Computed values

RbRuBrCl6 [P1]
functional: r2SCAN+rVV10
electron effective mass for density of states calculations: 7.9 mₑ
300 K effective density of conduction-band states N_C: 5.6e+20 cm⁻³
E(next same-spin CB) − E(lowest CB): 0.01 eV
effective mass of holes: 2.1 mₑ
density of states effective mass of holes: 3.4 mₑ
N_v at 300 K: 1.6e+20 cm⁻³

Tl2LaPuSe4 [P2/m]
functional: r2SCAN+rVV10
electron effective mass for density of states calculations: 20 mₑ
300 K effective density of conduction-band states N_C: 2.3e+21 cm⁻³
E(next same-spin CB) − E(lowest CB): 0.00 eV
effective mass of holes: 24 mₑ
density of states effective mass of holes: 11 mₑ
N_v at 300 K: 9e+20 cm⁻³

K3Ca2US6 [C2/m]
functional: r2SCAN+rVV10
electron effective mass for density of states calculations: 10 mₑ
300 K effective density of conduction-band states N_C: 8e+20 cm⁻³
E(next same-spin CB) − E(lowest CB): 0.00 eV
energy separation to the opposite-spin conduction band minimum: 0.39 eV
density of states effective mass of holes: 23 mₑ
N_v at 300 K: 2.8e+21 cm⁻³

C11H15Cl6NO3 [P2_1]
functional: r2SCAN+rVV10
electron effective mass for density of states calculations: 7.5 mₑ
300 K effective density of conduction-band states N_C: 5.1e+20 cm⁻³
energy offset of the second conduction band from the first: 0.31 eV
effective mass of holes: 4.2 mₑ
density of states effective mass of holes: 4.2 mₑ
N_v at 300 K: 2.1e+20 cm⁻³